DFT results

| crystal | symmetry | case | method | lowest optical phonon at the zone centre (negative if imaginary) [cm⁻¹] |
|---|---|---|---|---|
| TaP (tantalum phosphide) | No. 187 | biaxially strained by +1.2% in the (0001) plane | PET-OMat-S (machine-learned potential) | 330.6 |